First-principles data

amorphous In-Zn-O with In:Zn = 2:1, O atom (bonded to 4 Zn; 3.52 Å from the defect) at an O vacancy (charge +2; the missing O was bonded to 1 In and 3 Zn; nearest metals Zn at 1.9 Å, Zn at 2.3 Å, Zn at 2.4 Å, In at 2.5 Å and In at 3.3 Å) | DFT (r2SCAN) (remark: such values missed their lab check; a learned potential made the glass) | quadrupole coupling C_Q of ¹⁷O: 2.62 MHz | field-gradient asymmetry η: 0.62
amorphous Ga-Zn-O with Ga:Zn = 5:1, O atom (bonded to 2 Ga and 1 Zn; 3.94 Å from the defect) at an O vacancy holding two H (charge +2; as one H on metal and a hydroxyl; the missing O was bonded to 3 Ga; nearest metals Ga at 1.8 Å, Ga at 2.0 Å, Ga at 2.2 Å, Ga at 3.1 Å and Zn at 3.6 Å) | LAK on r²SCAN geometries (remark: such values missed their lab check; a learned potential made the glass) | quadrupole coupling C_Q of ¹⁷O: 4.85 MHz
amorphous In-Ga-Zn oxide (In:Ga:Zn = 3:2:1), O atom (bonded to 1 In and 2 Ga; 2.81 Å from the defect) at an O vacancy holding one H (charge +1; as H on metal; the missing O was bonded to 2 In and 1 Ga; nearest metals In at 1.9 Å, In at 2.1 Å, Ga at 2.7 Å, Ga at 3.1 Å and Ga at 3.4 Å) | HSE06 on r²SCAN geometries (remark: such values missed their lab check; a learned potential made the glass) | quadrupole coupling C_Q of ¹⁷O: 6.18 MHz
amorphous phase of In-Ga-Zn-O with 4:1:1 cation stoichiometry, O atom (bonded to 4 In; 2.88 Å from the defect) at an O vacancy holding one H (charge -1; as H on metal; the missing O was bonded to 3 In; nearest metals In at 2.0 Å, In at 2.1 Å, In at 2.3 Å, In at 3.1 Å and In at 3.3 Å) | DFT (r2SCAN) (remark: such values missed their lab check; a learned potential made the glass; metals trap two of the electrons, and in HSE06 such forms are almost never as stable as charge +1; includes a lasting rearrangement of the glass) | quadrupole coupling C_Q of ¹⁷O: 1.75 MHz | field-gradient asymmetry η: 0.71
amorphous phase of In-Ga-Zn-O with 1:3:6 cation stoichiometry, O atom (bonded to 1 Ga and 2 Zn; 2.46 Å from the defect) at an O vacancy holding one H (charge +1; as H on metal; the missing O was bonded to 2 Ga and 2 Zn; nearest metals Zn at 1.8 Å, Ga at 1.9 Å, Ga at 2.4 Å, Zn at 2.4 Å and Ga at 3.5 Å) | HSE06 on r²SCAN geometries (remark: such values missed their lab check; a learned potential made the glass) | quadrupole coupling C_Q of ¹⁷O: 4.03 MHz
amorphous In-Ga-Zn oxide (In:Ga:Zn = 5:1:3), O atom (bonded to 3 In and 1 Zn; 3.72 Å from the defect) at interstitial H (charge +1; as a hydroxyl; nearest metals Ga at 2.5 Å, In at 2.6 Å, In at 2.6 Å, In at 2.9 Å and In at 3.1 Å) | LAK on r²SCAN geometries (remark: such values missed their lab check; a learned potential made the glass) | quadrupole coupling C_Q of ¹⁷O: 1.49 MHz
amorphous phase of In-Ga-Zn-O with 1:4:1 cation stoichiometry, O atom (neighbours Ga at 1.85 Å (which has 4 O), Zn at 1.98 Å (4 O), In at 2.11 Å (6 O); 2.54 Å from the defect) at an O vacancy holding one H (charge +1; as H on metal; the missing O was bonded to 2 Ga and 1 Zn; nearest metals Ga at 1.9 Å, Ga at 1.9 Å, Zn at 2.3 Å, Zn at 3.6 Å and Zn at 3.7 Å) | DFT (r2SCAN) (remark: such values missed their lab check; a learned potential made the glass) | quadrupole coupling C_Q of ¹⁷O: 4.77 MHz | field-gradient asymmetry η: 0.84
amorphous phase of In-Ga-Zn-O with 2:1:1 cation stoichiometry, O atom (neighbours Ga at 1.85 Å (which has 4 O), Zn at 1.91 Å (4 O), In at 2.23 Å (5 O), In at 2.24 Å (6 O); 3.13 Å from the defect) at an O vacancy (charge +2; the missing O was bonded to 1 In and 2 Ga; nearest metals Ga at 1.7 Å, Ga at 2.2 Å, In at 2.3 Å, Zn at 3.1 Å and In at 3.3 Å) | DFT (r2SCAN) (remark: such values missed their lab check; a learned potential made the glass; includes a lasting rearrangement of the glass; the sign means little, as η is near 1) | quadrupole coupling C_Q of ¹⁷O: 0.95 MHz | field-gradient asymmetry η: 0.93
amorphous In-Ga-O with In:Ga = 1:5, O atom (bonded to 3 Ga at 1.84 to 2.08 Å) (the lower in coupling of 2 such), undefected host, quenched structure no. 8 | HSE06 on r²SCAN geometries (remark: such values missed their lab check; a learned potential made the glass) | quadrupole coupling C_Q of ¹⁷O: 4.79 MHz
amorphous In-Ga-O with In:Ga = 3:1, O atom (bonded to 2 In and 1 Ga; 3.52 Å from the defect) at an O vacancy holding two H (charge +2; as one H on metal and a hydroxyl; the missing O was bonded to 2 In and 2 Ga; nearest metals Ga at 1.8 Å, In at 2.4 Å, Ga at 2.4 Å, In at 2.4 Å and Ga at 3.4 Å) | LAK on r²SCAN geometries (remark: such values missed their lab check; a learned potential made the glass) | quadrupole coupling C_Q of ¹⁷O: 5.06 MHz
amorphous In-Zn oxide (In:Zn = 5:1), O atom (bonded to 4 In; 3.72 Å from the defect) at an O vacancy holding one H (charge +1; as H on metal; the missing O was bonded to 4 In; nearest metals In at 2.0 Å, In at 2.3 Å, In at 2.5 Å, In at 2.9 Å and Zn at 3.4 Å) | LAK on r²SCAN geometries (remark: such values missed their lab check; a learned potential made the glass; the sign means little, as η is near 1) | quadrupole coupling C_Q of ¹⁷O: -2.54 MHz
amorphous In-Zn-O with In:Zn = 1:5, O atom (bonded to 2 In and 2 Zn; 3.24 Å from the defect) at an O vacancy (charge +2; the missing O was bonded to 1 In and 3 Zn; nearest metals Zn at 2.0 Å, Zn at 2.2 Å, Zn at 2.5 Å, In at 2.6 Å and In at 3.3 Å) | HSE06 on r²SCAN geometries (remark: such values missed their lab check; a learned potential made the glass) | quadrupole coupling C_Q of ¹⁷O: -2.26 MHz
glassy Ga2O3, O atom (neighbours Ga at 1.82 Å (which has 5 O), Ga at 1.92 Å (5 O), Ga at 1.98 Å (5 O); 2.2 Å from the defect) at an O vacancy (charge 0; the missing O was bonded to 3 Ga; nearest metals Ga at 1.4 Å, Ga at 1.5 Å, Ga at 2.8 Å, Ga at 3.2 Å and Ga at 3.3 Å) | DFT (r2SCAN) (remark: such values missed their lab check; a learned potential made the glass; the sign means little, as η is near 1) | quadrupole coupling C_Q of ¹⁷O: 2.50 MHz | field-gradient asymmetry η: 0.96
amorphous Ga-Zn-O with Ga:Zn = 1:1, O atom (bonded to 2 Ga and 2 Zn; 2.98 Å from the defect) at an O vacancy holding one H (charge +1; as H on metal; the missing O was bonded to 2 Ga and 1 Zn; nearest metals Ga at 1.8 Å, Zn at 2.0 Å, Ga at 3.1 Å, Ga at 3.5 Å and Zn at 3.6 Å) | DFT (r2SCAN) (remark: such values missed their lab check; a learned potential made the glass) | quadrupole coupling C_Q of ¹⁷O: 2.04 MHz | field-gradient asymmetry η: 0.16
amorphous In-Zn-O with In:Zn = 1:2, O atom (bonded to 2 In and 2 Zn at 1.95 to 2.20 Å), undefected host, quenched structure no. 3 | HSE06 on r²SCAN geometries (remark: such values missed their lab check; a learned potential made the glass) | quadrupole coupling C_Q of ¹⁷O: 1.89 MHz
amorphous In-Ga oxide (In:Ga = 1:1), O atom (bonded to 3 In at 2.04 to 2.10 Å), defect-free, quenched sample 7 | DFT (r2SCAN) (remark: such values missed their lab check; a learned potential made the glass) | quadrupole coupling C_Q of ¹⁷O: 5.02 MHz | field-gradient asymmetry η: 0.53